Calculated properties

formula; case; theory; remark; result
a free-standing (011) film of 8 cation layers cut from polar orthorhombic (Pca21) ZrO2; polar axis c, with 1 × (O added as a peroxide) on each face per 38 Å² cell, faces named by its polarization as cut; r²SCAN+rVV10; "not checked against measurements; the film left that phase as it relaxed, and what it became depends on the search"; "average bond length d_avg in cation layer 1 counted from the face on the positive side of the polarization 2.094 Å; average bond length d_avg in cation layer 2 counted from the face on the positive side of the polarization 2.167 Å; average bond length d_avg in cation layer 3 counted from the face on the positive side of the polarization 2.119 Å; average bond length d_avg in cation layer 4 counted from the face on the positive side of the polarization 2.133 Å; average bond length d_avg in cation layer 5 counted from the face on the positive side of the polarization 2.133 Å; average bond length d_avg in cation layer 6 counted from the face on the positive side of the polarization 2.119 Å"
free-standing (112) slab of tetragonal (P42/nmc) Hf0.5Zr0.5O2 with 8 cation layers; indexed using lattice parameters 3.6, 3.6 and 5.2 Å, Hf planes alternating with Zr planes, 1 O-to-NH exchange(s) per 37 Å² on each of the two surfaces; r²SCAN+rVV10; "not checked against measurements; it may have no barrier to the lower form; sensitive to the arrangement of H; only metastable"; "average bond distance in metal layer 1 counting from the face with the higher vacuum energy 2.140 Å; average bond distance in metal layer 2 counting from the face with the higher vacuum energy 2.114 Å; average bond distance in metal layer 3 counting from the face with the higher vacuum energy 2.171 Å; average bond distance in metal layer 4 counting from the face with the higher vacuum energy 2.129 Å; average bond distance in metal layer 5 counting from the face with the higher vacuum energy 2.148 Å; average bond distance in metal layer 6 counting from the face with the higher vacuum energy 2.171 Å"
free-standing (101) slab of tetragonal (P42/nmc) HfO2 with 5 cation layers; planes indexed using lattice constants 3.6, 3.6, 5.2 Å, after adsorption of 1 HF on each face of the 45 Å² cell; r²SCAN+rVV10; not checked against measurements; "average bond length d_avg in cation layer 1 from the surface (mean of both sides of the slab) 2.115 Å; average bond length d_avg in cation layer 2 from the surface (mean of both sides of the slab) 2.147 Å; average bond length d_avg in cation layer 3 from the surface (mean of both sides of the slab) 2.150 Å"